DFT results

Crystal & Space group & Method & Calculated electronic band gap [eV] \\
\hline
C6H9ClN2 & P-1 & HSE06 & 4.84 \\